{"compound": "triclinic Mn2PaNbO8", "space_group": "P1", "method": "HSE06", "calculated band gap [eV]": 3.1}
{"compound": "tetragonal Nb2FePdSn2", "space_group": "I-42d", "method": "HSE06", "calculated band gap [eV]": 0.8}
{"compound": "hexagonal K3TeS2", "space_group": "P-62m", "method": "HSE06", "calculated band gap [eV]": 1.1}
{"compound": "Na3Np3GeS8", "space_group": "R-3m", "method": "r²SCAN", "calculated band gap [eV]": 0.3}
{"compound": "cubic Y2HgS4", "space_group": "Fd-3m", "method": "r2SCAN+rVV10", "calculated band gap [eV]": 0.7}
{"compound": "monoclinic Sr2In2Bi2Sb", "space_group": "C2/m", "method": "r2SCAN+rVV10", "calculated band gap [eV]": 0.0}
{"compound": "tetragonal LaNiN", "space_group": "P42/mmc", "method": "HSE06", "calculated band gap [eV]": 0.0}
{"compound": "triclinic Fe3Pa(BO3)4", "space_group": "P1", "method": "HSE06", "calculated band gap [eV]": 1.4}
{"compound": "Sr2CuZn3", "space_group": "Fmmm", "method": "r²SCAN", "calculated band gap [eV]": 0.0}
{"compound": "rhombohedral Sr2Ca17", "space_group": "R-3m", "method": "r²SCAN", "calculated band gap [eV]": 0.0}
{"compound": "rhombohedral CsPuO2", "space_group": "R-3m", "method": "HSE06", "calculated band gap [eV]": 0.6}
{"compound": "triclinic C26H22Bi2Br6S4", "space_group": "P-1", "method": "HSE06", "calculated band gap [eV]": 2.7}
{"compound": "monoclinic LiNO2·H2O", "space_group": "P21/c", "method": "HSE06", "calculated band gap [eV]": 4.8}
{"compound": "monoclinic Tl3CuCd2F9", "space_group": "C2/m", "method": "HSE06", "calculated band gap [eV]": 4.1}
{"compound": "orthorhombic BaTb2S4", "space_group": "Pnma", "method": "r2SCAN+rVV10", "remark": "4f levels left out", "calculated band gap [eV]": 2.0}
{"compound": "hexagonal Zr4InSbN2", "space_group": "P-6m2", "method": "r²SCAN", "calculated band gap [eV]": 0.0}
{"compound": "Cs4Rb2BiSb", "space_group": "P-6m2", "method": "HSE06", "calculated band gap [eV]": 0.5}
{"compound": "CaVAsO6", "space_group": "P-31c", "method": "HSE06", "calculated band gap [eV]": 3.1}
{"compound": "trigonal Cs3MoCl6", "space_group": "P-31c", "method": "r2SCAN+U+rVV10", "calculated band gap [eV]": 3.9}
{"compound": "BaSr2OsO6(O2)", "space_group": "P2/m", "method": "r²SCAN", "calculated band gap [eV]": 0.4}
{"compound": "orthorhombic Fr2CoSiO4", "space_group": "Cmc21", "method": "HSE06", "calculated band gap [eV]": 3.9}
{"compound": "monoclinic CsKNbSe2S", "space_group": "C2/m", "method": "HSE06", "calculated band gap [eV]": 1.7}
{"compound": "tetragonal CsMnP", "space_group": "P4/nmm", "method": "HSE06", "calculated band gap [eV]": 1.5}
{"compound": "monoclinic Ac2ScCrO6", "space_group": "P21/c", "method": "HSE06", "calculated band gap [eV]": 4.8}